Calculated properties

NaInW2O8 [P2/c], P2/c order with 100% unlike pairs; r2SCAN; energy measured from that of the P2/c ordering with an unlike-pair fraction of 0% 5.056 meV per atom